[DFT (PBE)] bcc wolfram, (110) face, 11.3 Å slab: vacuum work function = 4.78 eV; vs observed: work function 5.22 eV (single crystal, (110) face, field emission)
[DFT (PBEsol)] HfGe2 (Cmcm), (001) surface, 3.8 Å film: vacuum work function = 4.44 eV
[DFT (r2SCAN)] rhombohedral C1 N1 Ti2 (R3̄m, #166), (101̄0) face, 4.3 Å slab: vacuum work function = 4.37 eV
[DFT (PBEsol)] hexagonal ordered NiSb₀.₅As₀.₅ (P6̄m2, #187), (112̄0) face, 9.4 Å slab: vacuum work function = 4.76 eV
[revPBE] TaSnTe4 (P2/m), sheet, 1 layer: vacuum work function = 4.87 eV
[DFT (LDA)] Zn2PBr (P3m1), sheet, 2 layers: vacuum work function = 4.41 eV
[DFT (PBEsol)] YCuCoP2 (I-4m2), (100) surface, 3.9 Å film: vacuum work function = 4.69 eV
[revPBE] MnP-type nickel monosilicide, (001) face, 11.2 Å slab: vacuum work function = 4.36 eV; vs observed: NiSi (Pnma): work function 4.82 eV
[DFT (r2SCAN)] monoclinic NiFe intermetallic (C2/m, #12), (001) face, 17.0 Å slab: vacuum work function = 4.14 eV
[PBE+D3] AuCuSn₂ intermetallic, thin (101̄0)-oriented layer, approximately 8 Å thick: vacuum work function = 4.18 eV
[optB88-vdW] ReTe2 (Pa-3), (001) surface, 13.1 Å film: vacuum work function = 4.69 eV
[DFT (PBE)] HfTaTe₄ (hafnium tantalum telluride), scandium on the hafnium site (ScHf) in a sheet, 25% Sc substitution: vacuum work function = 4.55 eV
[DFT (LDA)] B1 zirconium(III) nitride, (001) face, 13.7 Å slab: vacuum work function = 2.43 eV; vs observed: ZrN (Fm-3m): work function 3.9 eV
[DFT (r2SCAN)] columbium (Nb), thin (110)-oriented layer, around 12 angstroms thick, outermost niobium swapped out for nickel: vacuum work function = 4.07 eV
[PBE+D3] pyrite copper disulphide, (001) face, 8.6 Å slab: vacuum work function = 5.05 eV
[DFT (PBE)] S1 Se1 Ti1, nanosheet (remark: doubtful): vacuum work function = 5.40 eV
[DFT (PBEsol)] W3Ge2Si4 (C2/m), (100) surface, 11.9 Å film: vacuum work function = 4.77 eV
[DFT (r2SCAN)] tetragonal Ge1 Si1 W1 (I4mm, #107), (110) face, 7.0 Å slab: vacuum work function = 4.38 eV
[DFT (PBE)] L12 Ni₃Fe, (111) face, 8.2 Å slab: vacuum work function = 4.98 eV
[optB88-vdW] orthorhombic ordered Zr₀.₅Ti₀.₅Si (Pmc2₁, #26), (010) face, 10.4 Å slab: vacuum work function = 4.06 eV
[DFT (PBEsol)] Ni3Si (Pm-3m), (111) surface, 6.1 Å film: vacuum work function = 5.04 eV
[DFT (PBE)] Pt2GeSi (Pmn21), (100) surface, 7.3 Å film: vacuum work function = 4.76 eV
[DFT (LDA)] beta-antimony dioxide (C2/c, #15), (001) face, 9.1 Å slab: vacuum work function = 5.69 eV
[DFT (PBE)] monoclinic NiCu₂ intermetallic (C2/m, #12), (110) face, 4.9 Å slab: vacuum work function = 4.56 eV